Q: What does ωB97M-V//PBE0-D3(BJ) give for the gas-phase reaction VCl2 → VCl + Cl?
A: The bond dissociation enthalpy at 298 K is 459.0 kJ/mol, the Gibbs energy of reaction at 298 K and 1 bar is 421 kJ/mol, the Gibbs energy of reaction at 500 K and 1 bar is 393 kJ/mol and the Gibbs energy of reaction at 700 K and 1 bar is 365 kJ/mol.

Q: What does ωB97M-V//PBE0-D3(BJ) give for the gas-phase reaction WF6(thf) → WF6 + THF (thf: tetrahydrofuran) (remark: this method missed its lab check)?
A: The bond dissociation enthalpy at 298 K is 24.7 kJ/mol, the Gibbs energy of reaction at 298 K and 1 bar is -26 kJ/mol, the Gibbs energy of reaction at 500 K and 1 bar is -62 kJ/mol and the Gibbs energy of reaction at 700 K and 1 bar is -97 kJ/mol.

Task: estimate the ωB97M(2)//PBE0-D3(BJ) result for the gas-phase reaction Hf(NMe2)3(O2CH) → Hf(NMe2)3 + O2CH (remark: not checked against measurements; the functionals disagree widely).
Answer: bond dissociation enthalpy at 298 K 575.5 kJ/mol

Q: What does CCSD(T)//PBE0-D3(BJ) give for the gas-phase reaction TeH(OtBu) → TeH + OtBu (remark: not checked against measurements; spin-orbit coupling is treated only roughly)?
A: The bond dissociation enthalpy at 298 K is 211.9 kJ/mol.

Task: estimate the ωB97M(2)//PBE0-D3(BJ) result for the gas-phase reaction P(CF3)Cl2 → PCl2 + CF3.
Answer: bond dissociation enthalpy at 298 K 272.1 kJ/mol

Task: estimate the PBE0-D3(BJ) result for the gas-phase reaction SbBr3 → SbBr2 + Br.
Answer: bond dissociation enthalpy at 298 K 269.2 kJ/mol and reaction entropy at 298 K and 1 bar 138 J/(mol K)

Task: estimate the r2SCAN-D4//PBE0-D3(BJ) result for the gas-phase reaction AlMe2(acac) → AlMe(acac) + Me (acac: acetylacetonato) (remark: not checked against measurements).
Answer: bond dissociation enthalpy at 298 K 341.3 kJ/mol

Q: What does ωB97M(2)//PBE0-D3(BJ) give for the gas-phase reaction TiCl4(CO) → TiCl4 + CO (remark: not checked against measurements)?
A: The bond dissociation enthalpy at 298 K is -1.5 kJ/mol.